[HSE] trigonal ordered In0.5Al0.5As0.5Sb0.5 [No. 156], neutral arsenic-on-antimony antisite (next to 4 In), 32-atom supercell: theoretical largest eigenvalue gap in the neighborhood of the Fermi level = 0.435 eV, theoretical electronic gap between occupied and empty levels = 0.435 eV